Simulation summary

| crystal | space group | functional | remark | highest zone-center phonon frequency [cm⁻¹] |
|---|---|---|---|---|
| La2Ni2SnSiAs2 | #99 | PBEsol | without LO-TO splitting | 361 |
| La3Fe2N6 | #139 | PET-OMat-S (machine-learned potential) | without LO-TO splitting | 627 |
| NbMnFe | Imma | PET-OMat-S (machine-learned potential) | without LO-TO splitting | 319 |
| NbCoNiAl | F-43m | LDA | doubtful; without LO-TO splitting | 320 |